With r2SCAN shifted to the HSE06 gap, we obtain for BaCa3Ge2 (Pmc21) an index of refraction for a-polarized light (589 nm) of 3.94, a refractive index n along [010] at λ = 589 nm of 4.27 and a nc(589 nm) of 4.79.
Calculations on Rb2BaNpO5 (Immm) with r2SCAN+U yield a mean Bader charge on rubidium atoms of 0.84 e, a mean Bader charge on barium atoms of 1.62 e, a mean Bader charge on neptunium atoms of 2.75 e and a mean Bader charge on oxygen atoms of -1.21 e.
With r2SCAN meta-GGA, we obtain for NaMgGaF6 (P-31c) a conduction-band effective mass parallel to the ab plane of 0.58 m_e and an electron effective mass along c of 0.65 m_e.
With r2SCAN meta-GGA, we obtain for Zr2PdSb3 (P-4m2) an E_f of -0.67 eV atom⁻¹.
Calculations on CoNi2Cu (Pmmm) with r2SCAN meta-GGA yield a mean Bader charge on cobalt atoms of 0.20 e, a mean Bader charge on nickel atoms of -0.10 e and a mean Bader charge on copper atoms of 0.00 e.
With HSE06 hybrid DFT, we obtain for CuFeICl3 (P1) a calculated E_gap of 1.96 eV.
Calculations on KPbCuCl6 (C2) with r2SCAN+rVV10 yield a net magnetization of 0.00 μB/atom.
With r2SCAN+rVV10, we obtain for C4H16N10O6S (P-1) a first-neighbor distance r(H–O) of 0.98 Å, a first-neighbor distance r(H–N) of 1.01 Å, a first-neighbor distance r(C–N) of 1.31 Å and a first-neighbor distance r(O–S) of 1.48 Å.
With r2SCAN+rVV10, we obtain for Ba3Sn2Sb4 (C2/c) a principal component of the electric field gradient at the tin site of -7.99 ×10²¹ V/m² and a ηQ(Sn) of 0.50.
With r2SCAN+rVV10 shifted to the HSE06 gap, we obtain for C2H7NaO4S2 (Pna21) a threshold energy for direct absorption of 1 per micrometer of 5.76 eV, a calculated optical absorption onset relative to Eg of 0.00 eV, a threshold energy for direct absorption of 10 per micrometer of 6.31 eV, a linear absorption coefficient (direct transitions, 589 nm) of 0.00 per μm and an ideal solar cell efficiency for a 0.5 μm thick absorber with direct absorption only of 0.0 %.
Calculations on Sc4Zn3Ga (R-3m) with r2SCAN meta-GGA yield an interband imaginary permittivity ε″ at 3 eV of 14 and an interband imaginary permittivity ε″ at 5 eV of 7.7.
Calculations on TiV4W3 (P4/mmm) with r2SCAN meta-GGA yield a bare conduction-electron plasma energy Ep of 6.37 eV, a lowest plasmon excitation energy of 11.51 eV, a total solar absorptance of an opaque surface of 37 %, a visible light transmittance of a 10 nm film of 20 %, a width of the hyperbolic region of 0.00 eV and an absorptive part ε2 of the interband dielectric function averaged from 800 to 2500 nm of 37.
Calculations on NaSc4F12 (I4/mmm) with r2SCAN meta-GGA yield a mean Bader charge on sodium atoms of 0.92 e, a mean Bader charge on scandium atoms of 2.15 e and a mean Bader charge on fluorine atoms of -0.79 e.
Calculations on ScCuSi (P63mc) with r2SCAN meta-GGA yield an absolute value of eQV_zz/h at the copper nucleus of 4.95 MHz, a highest ν_NQR(Cu) of 2.48 MHz, a principal component of the electric field gradient at the silicon site of 2.36 ×10²¹ V/m² and a ηQ(Si) of 0.00.
With r2SCAN shifted to the HSE06 gap, we obtain for NaBaIrF6 (P312) a RI (long-wavelength limit) of 1.51, an electronic part of the relative permittivity (εel) of 2.27, a refractive index n (λ = 589 nm) of 1.52, a long-wavelength birefringence of 0.005, a birefringence value (Δn) at λ = 589 nm of 0.005 and an Abbe number of 69.
With r2SCAN meta-GGA, we obtain for LiSmGe2 (Pnma) a shear modulus of elasticity of 45.3 GPa, an E of 110 GPa, a Poisson coefficient of 0.21, a crystallographic density Dx of 6.25 g/cc, a bulk modulus B of 60.0 GPa and an AU of 0.63.